Crystal; Space group; System; Functional; Remark; Result
alpha-quartz GeO2; P3121; Al on Ge's site, charge +1, spin 1, about C2 symmetry, nucleus: Ge with 4 O at 1.72 to 1.75 Å, 3.76 Å from the atom with the most spin, mean of 2 alike; PBEsol on HSE06 geometries; the isotropic part lacks core polarization; "⁷³Ge Fermi contact hyperfine interaction 2.25 MHz; ⁷³Ge axial hyperfine parameter b (defined by A∥ = a + 2b) -0.09 MHz"
the aqueous cleavage of the Ge-O bond of GeH3-OH by F⁻; -; 3 further explicit waters, etchant at 1 mol/L, associative path; r2SCAN-D4/SMD//B3LYP-D4; this method missed its lab check; "complexation free energy at 25 °C (reactant complex minus separated reactants) 20.3 kJ/mol; Gibbs free energy of the product complex relative to the separated reactants at 25 °C 81.1 kJ/mol"
cubic O3Sc2; #206; Mn_i diffusion, path: the lowest for long-range travel, charge +3; HSE06; not checked against measurements; barrier height for migration 0.93 eV
gas-phase abstraction Ru(EtCp)2 + F → Ru(cyclo[C(CHCH3)CHCHCHCH])(EtCp) + HF; -; -; transition-state theory with Eckart tunneling on ωB97M-V//ωB97X-D3(BJ); "not checked against measurements; in ωB97M-V at 300 °C it's limited by collisions, so only an upper bound; overstated, as the saddle lies below the reactants; another path may be far faster"; "log10 of the high-pressure-limit rate constant (cm³ molecule⁻¹ s⁻¹) at 100 °C -9.3; log10 of the high-pressure-limit rate constant (cm³ molecule⁻¹ s⁻¹) at 200 °C -9.2; log10 of the high-pressure-limit rate constant (cm³ molecule⁻¹ s⁻¹) at 300 °C -9.2; log10 of the high-pressure-limit rate constant (cm³ molecule⁻¹ s⁻¹) at 400 °C -9.2"
ScF3 (100) facet at its site of sixfold coordination; -; ligand transfer F* + SiCl4 → Cl* + SiFCl3, which hands Cl to a top Sc atom (originally bonded to 6 F), 1.62 nm² cell; ωB97M-V//r2SCAN+rVV10; not checked against measurements; "pre-reaction adsorption energy, negative for a bound state -0.67 eV; reaction energy at infinite separation of both reactants and products -0.54 eV; ΔE_rxn (separated reactants → adsorbed products, before desorption) -1.19 eV; desorption energy (E_des) of the gas-phase product 0.65 eV"
hexagonal SiC (4H, P6₃mc) with 3.0×10²¹ Be atoms/cm³ occupying 6.25% of the C positions; -; periodic array of neutral dopants, site beside 4 Si (quasi-cubic), at the undoped r2SCAN lattice, site symmetry 3m, no spin-orbit coupling; r²SCAN; "not checked against measurements; another form is close in energy, and other methods may prefer it"; "doping-induced conduction band edge shift (aligned at the host cores) 0.210 eV; spectral weight retained by the conduction band edge 93 %; CBM weight on Be 2.3 %; conduction-band-edge spin splitting ΔEc (minority − majority) 0.016 eV"
Al0.25Ga0.75N/Si3N4 heterostructure formed on the polar surfaces of Al0.25Ga0.75N; -; "N atom (bonded to 3 Si at 1.66 to 1.85 Å; 1.7 Å from the defect's centre; 3.6 Å into the amorphous Si3N4 from the interface at the N face (000-1) of Al0.25Ga0.75N) at a Si dangling bond (backed by three N) (charge +1; 4.9 Å into the amorphous Si3N4 from the interface at the N face (000-1) of Al0.25Ga0.75N) in a stack"; HSE06 ΔSCF; "atoms' shifts narrowly missed their lab check; one small model of the interface; includes this model's interface dipole"; N 1s core-level shift relative to the mean binding energy inside defect-free Al0.25Ga0.75N 1.27 eV
4H-SiC(0001), with one H on each top Si atom, after replacing 3.1 H per nm² by Br; -; 0.98 nm² cell; HSE06//r2SCAN+rVV10; "on the hexagonally stacked one of this polytype's two terraces; r2SCAN+rVV10 missed its lab check on level shifts"; "VBM of the upper half of the slab vs. vacuum -7.16 eV; E_CBM − E_vac for the slab's top half -3.50 eV"
WSe2 (2H polytype, P63/mmc) containing 6.7×10²⁰ Ru atoms per cm³ on 4.17% of its W lattice sites; -; bulk layered crystal, periodic array of neutral dopants, at the undoped r2SCAN+rVV10 lattice, site symmetry mm2, no spin-orbit coupling; TASK on r2SCAN+rVV10 geometries; "not checked against measurements; another form is close in energy, and other methods may prefer it"; "VBM shift upon doping, with host-core alignment -0.100 eV; VBM spectral weight 84 %; Ru contribution to the valence band maximum 4.9 %; doping-induced conduction band edge shift (aligned at the host cores) 0.011 eV; spectral weight retained by the conduction band edge 79 %; CBM weight on Ru 2.8 %"
gaseous RuH(CH3)Cp(OH)(CO); -; -; ωB97X-D3(BJ); -; net dipole moment 3.83 D
polar Pca2₁ phase of ZrO2 with 6.25 cat.% Y and 3.12 cat.% W; -; stress-free, one quasi-random Zr29Y2WO64 cell; HSE06; not checked against measurements; "lattice parameter a 5.281 angstrom; b-axis lattice constant 5.071 angstrom; c-axis lattice parameter 5.096 angstrom"
bare tetragonal SrTiO3(001), SrO-ended, after 0.8 O per nm² were each replaced by 2 F; -; 1.21 nm² cell; rev-vdW-DF2//r2SCAN+rVV10; -; change in the vacuum level from the unmodified surface, with potentials aligned deep in the slab 0.59 eV
C2H4 adsorption complex on an isolated two-dimensional WS2 single layer; -; coverage 0.72 per nm², intact; HSE06-D3//r2SCAN+rVV10; not checked against measurements; energy of adsorption, negative when adsorption is favorable -0.29 eV
monoclinic HfO2; P21/c; N on O's site next to Ta on Hf's site, on the O site with 3 Hf neighbours at a mean 2.08 Å, net spin 1 μB at charge +3 and 0 μB at charge +2, in a metastable form at charge +2; DD-r2SCAN; "one charge is never the lowest (negative U); the pair isn't bound at some charges; the host also self-traps holes; such values missed their lab check"; "photon energy of vertical emission on hole capture at charge +2, if radiative 0.92 eV; vertical photoionization energy for hole emission from charge state +3 3.61 eV"
α-cristobalite SiO2(101) with 4.9 single silanols per nm²; -; "band of the rock of CH3 bonded to N (mixed with the antisymmetric N-C stretch of CH3 bonded to N; the 2nd highest in wavenumber of 3 such; 8 modes per cell) at the reacting site after the step Zn-O-H* + Hf(NMe2)4 → Zn-O-Hf(NMe2)3* + HNMe2 (earlier: ZnMe2 binds at O-H and loses Me as CH4, then H2O replaces the grafted group's Me with OH, releasing CH4), 1.6 nm² cell"; GGA-PBEsol; "not checked against measurements; the product may have lower forms; rough, from few k-points"; infrared band strength per cell, summed over the two in-plane axes 17 km/mol
reaction MoO2(acac)2* → MoO2(CH3C(O)CC(CH3)O)(acac)* + H* on Mo(110) precovered with 1.1 acac per nm²; -; 1.75 nm² cell, acac: acetylacetonate; harmonic transition-state theory on rev-vdW-DF2; "this method missed its lab check on clean surfaces' barriers; the barrier may be far too high, as the path may not begin at the reactant's lowest pose; the search may have missed a lower arrangement of the layer; may be too fast, as any rise to the separated fragments isn't counted"; log₁₀ of the reaction probability per gas-surface collision at 300 °C, without blocking by the layer 0.0
ligand-exchange pathway from Pt(CH2CHCH2)2 + Si2H6 to PtH(CH2CHCH2) + CH2CHCH2SiH2SiH3 in the gas phase; -; -; r2SCAN-D4//ωB97X-D3(BJ); not checked against measurements; 298 K reaction enthalpy 111.3 kJ/mol
ZnTe:Sb (F-43m, [Sb] = 1.1×10²¹ cm⁻³, 6.25% of the Te sublattice); -; periodic array of neutral dopants, at the undoped r2SCAN+rVV10 lattice, no spin-orbit coupling; HSE06 on r2SCAN geometries; this method missed its lab check; increase in the optical absorption threshold energy 0.274 eV
CTa2; #164; Mg_i diffusion; RPBE on r2SCAN geometries; not checked against measurements; "activation energy for migration within the (001) plane 3.10 eV; upper bound on the migration barrier for three-dimensional diffusion 4.31 eV; highest saddle-point energy along the Mg diffusion path relative to bulk Mg 10.14 eV"
amorphous In-Ga-Zn oxide (In:Ga:Zn = 1:3:2); -; "O atom (bonded to 3 Ga; 2.18 Å from the defect) at interstitial H (charge -1; as a hydroxyl; nearest metals Ga at 2.4 Å, Zn at 2.4 Å, In at 2.7 Å, Ga at 3.0 Å and Ga at 3.0 Å)"; LAK on r2SCAN geometries; "such values missed their lab check; a learned potential made the glass; metals trap two of the electrons, and in HSE06 such forms are almost never as stable as charge +1"; C_Q(¹⁷O) 4.64 MHz
SiCl3CH3* on Co/Si-terminated CoSi2(110); -; -; detailed balance with unit sticking on optB88-vdW//rev-vdW-DF2; the same calculation in rev-vdW-DF2 missed its lab check on binding energies; "log10 of the desorption rate constant in s⁻¹ at 200 °C 10.5; log10 of the desorption rate constant in s⁻¹ at 300 °C 11.4; log10 of the desorption rate constant in s⁻¹ at 400 °C 12.0"
Zn substituting for Ni at the Σ3 (111)[1-10] symmetric tilt grain boundary in CsCl-type NiAl; -; substituting for Ni 1.2 Å from the boundary plane, one solute atom per 0.57 nm²; r²SCAN; not checked against measurements; ΔE_seg from a substitutional site in bulk NiAl (negative = attractive) -0.52 eV
amorphous Na2Si2O5; -; reaction Na-O + NH3 → Na-NH2 + H-O of one molecule with one Na-O bond, at one 2.2 Å bond picked for a low transition state and for a low product, with the attacked Na bonded to 3 O, and the leaving O to 1 Si and 2 Na at angles of 87° and 145° to the bond, with the molecule beside it, before it reacts; r2SCAN+rVV10; "a learned potential made the glass; other bonds change too"; "r(Na_attacked–O_leaving) 5.27 angstrom; distance of the molecule's nitrogen atom from the attacked sodium atom 2.82 angstrom; d(N_molecule–H_transferred) 1.04 angstrom; distance d(O–H) between the leaving and transferred atoms 1.86 angstrom"
bare W(110); -; one impact of a neutral 50 eV Ar atom, incident at 75° from the normal, on a line that passes 1.83 Å from W at the top and 1.43 Å from W at the top, slab at 0 K; r2SCAN molecular dynamics; "not checked against measurements; one trajectory, not a mean"; number of broken bonds remaining in the slab 0.00
amorphous phase of In-Ga-Zn-O with 3:2:1 cation stoichiometry; -; "O atom (bonded to 1 In and 2 Ga; 3.16 Å from the defect) at interstitial H (charge +1; as a hydroxyl; nearest metals Ga at 2.4 Å, Zn at 2.5 Å, Ga at 2.8 Å, Zn at 2.9 Å and Ga at 3.1 Å)"; HSE06 on r2SCAN geometries; "such values missed their lab check; a learned potential made the glass"; C_Q(¹⁷O) 5.37 MHz
monoclinic O2Zr; -; Ge substitutional on Zr adjacent to a Ge substitutional on Zr, charge -1, spin 1/2, about C1 symmetry, nucleus: O with 3 Zr at 2.13 to 2.24 Å and 1 Ge at 2.41 Å, 2.41 Å from the atom with the most spin; PBEsol on HSE06 geometries; this charge is never the stable one; "a_iso(¹⁷O) -39.7 MHz; uniaxial hyperfine constant b of the oxygen-17 nucleus (A∥ = a + 2b) -11.4 MHz; CQ(¹⁷O) -0.98 MHz; spin density integrated over the atom's Voronoi cell 0.086 electrons"
wurtzite GaN; P63mc; Li on Ga's site next to interstitial F, net spin 1 μB at charge 0 and 0 μB at charge -1; HISS; "the same atoms are lower as another defect; such values missed their lab check"; "vertical luminescence energy for conduction-band electron capture, initial defect charge 0 1.68 eV; vertical electron photoionization energy of the defect in charge state -1 3.45 eV; photon energy of vertical emission on hole capture at charge -1, if radiative 0.61 eV; vertical photoionization energy for hole emission from charge state 0 2.38 eV"
reaction Zr(N(CH3)2)3(Cp)* → Zr(cyclo[CCHCHCHCH])(N(CH3)2)3* + H* on Si-terminated ZrSi2(021) (axes c < a < b); -; -; r2SCAN+rVV10//rev-vdW-DF2; the same calculation in rev-vdW-DF2 missed its lab check; "barrier height from the adsorbed reactant to the transition state 0.52 eV; transition-state energy referenced to the vapor-phase reactant -0.99 eV"
second transition state in the aqueous oxidation of the Si-Si bond of SiF3-SiH2CH3 (a cluster model of carbon-doped silicon) by HO2⁻; -; "3 further explicit waters, etchant at 1 mol/L, multistep oxidation; at this point: Si-O forms, Si-Si breaks and O-O breaks"; ωB97M-V/SMD//B3LYP-D4; -; "Wiberg bond index of the Si–Si bond to the leaving group 0.66; intrinsic atomic orbital (IAO) charge on the Si center 1.73 e; partial charge on the leaving silicon from intrinsic atomic orbital analysis 0.55 e"
bare (010) facet of β-phase Ga2O3; -; band of the symmetric N-C stretch of CH3 bonded to N (one mode per cell) at the reacting site after the step SiMe3(NMe2) → SiMe3* + NMe2*, 1.4 nm² cell; GGA-PBEsol; "not checked against measurements; the product may have lower forms; rough, from few k-points"; infrared band strength per cell, summed over the two in-plane axes 0.4 km/mol
β-Si3N4(0001) surface with 6.0 NH2/nm² and 6.0 NH/nm²; -; "reaction N-Si(SiCl3)Cl2* + NH2 → N-Si(SiCl3)Cl(NH2)* + Cl (ligand's substitution by a radical; following N-H* + Si2Cl6 → N-Si(SiCl3)Cl2* + HCl; the grafted Si is bonded to one NH of the surface; SiCl3 = trichlorosilyl), 1.50 nm² cell"; r2SCAN+rVV10; "not checked against measurements; a barrierless path may exist"; "activation barrier from the start of the path 0.41 eV; transition-state energy relative to the separated reactants 0.17 eV"
MgO2Zn; #26; Pt substitutional on Zn, an ordered alloy; r²SCAN; the spin is unsure; "m_loc(Pt), q = +1, PAW-sphere projection 0.55 μ_B; m_loc(Pt), q = 0, PAW-sphere projection 1.21 μ_B; m_loc(Pt), q = -1, PAW-sphere projection 0.61 μ_B"